1. Al4P3Sb [Amm2], uniaxially strained by -3.6% along [100]: PET-OMAD-S (machine-learned potential) strain energy Es 7.905 meV per atom, stress along the uniaxial loading direction (positive for tension) -3.147 GPa
2. boron nitride [Fmm2], +6.75% shear, axes [001] and [100]: GFN1-xTB (tight binding) strain energy Es 39.45 meV per atom, shearing stress (τ) 20.16 GPa
3. Ba2SnPbO6 [C2/m]: DFT-LDA max. Γ phonon freq. (computed cell) 680.5 cm-1
4. FeRuGa6 [Pmn21]: PET-OMat-S+D3(BJ) (machine-learned potential) compression modulus 111 GPa
5. Mg2Zn3S4Se [R3m]: r²SCAN hole effective mass (harmonic mean over directions) 0.458 m_0
6. Ag3As11 [Cm], +2% biaxial strain in (001), no Poisson relaxation: DSH calculated band gap Eg 0.93 eV
7. Ga3AlAsSb3 [P3m1], uniaxially strained by -3% along [11-20]: HSE strain energy Es 7.577 meV per atom, stress along the uniaxial loading direction (positive for tension) -3.004 GPa
8. ZrPt2Zn [P4/mmm]: HSE12s (remark: without LO-TO splitting) highest-frequency Γ mode without LO–TO splitting 216 cm-1